Simulation summary

[PW91] hexagonal MoP (11-20), 9.7 Å film: electron work function = 4.62 eV
[DFT-PBE] HfZrO4 (110) [I4_1/a, No. 88], 3.6 Å film: calculated lowest direct band-gap energy E_dir = 3.780 eV
[DFT-PBEsol] HfTi2N3 [P-3m1, No. 164], Se on the N site (next to 3 Hf and 3 Ti), 16.7% Se: a = 3.109 Å, unit-cell edge length c = 7.991 Å, average distance from the dopant site to its 6 nearest neighbors = 2.685 Å, relative change in mean atomic volume = 11.22 %
[revPBE] In2Si2O7 [C2/m] (remark: doubtful: it includes the strain energy of another functional's geometry): formation energy = -2.01 eV per atom
[revPBE] orthorhombic NiGe (010), 5.2 Å film (remark: doubtful: it includes the strain energy of another functional's geometry): surface formation energy = 1.26 J/m²
[PBE0@PBE] CdPb3O4 [P4mm, No. 99]: calculated bandgap energy = 3.08 eV
[PW91] SrAl4, (100) surface slab, about 9 Å thick (remark: doubtful): D(E) averaged from about 0.2 eV below to about 0.2 eV above E_F = 0.410 states/eV per atom
[DFT (LDA)] Ga2TeSe [P3m1], sheet, 1 layer (remark: doubtful): electron affinity = 4.41 eV
[HSE06@PBE] 6H-SiC [P63mc], neutral O interstitial, 48-atom cell: calculated largest energy gap near the Fermi level = 2.485 eV, calculated energy of the lowest unoccupied state relative to the highest occupied state = 2.485 eV [expt.: undoped SiC (α (mainly 6H), P63mc): band gap 2.86 eV (298 K)]
[DFT-PBE] CoTiO3 (0001) [R-3, No. 148], 14.0 Å film: largest local spin magnetic moment μ_spin = 2.474 μ_B
[DFT-PBEsol] hcp Co [P63/mmc], (0001) surface, 4.0 Å film: D(E) averaged from about 0.2 eV below to about 0.2 eV above E_F = 0.771 states/eV per atom, spin polarization near the Fermi level = -58.96 %, largest local spin magnetic moment μ_spin = 1.757 μ_B
[DFT-PBEsol] TiO2, (110) surface slab, about 8 Å thick, with Se for the outermost O: electron work function = 4.42 eV